compound, system, theory, remark, "ΔE_seg for the most stable segregation site, bulk Ir substitutional reference (negative = attractive) [eV]"
O-doped Ir Σ5 (310)[001] symmetric tilt grain boundary (fcc), A = 0.94 nm² per solute, RPBE, the same calculation in r2SCAN missed its lab check, -1.26